Calculated properties

Li2GeTe3 [Cmc21] was studied in HSE06, where its theoretical bandgap energy equals 1.48 eV.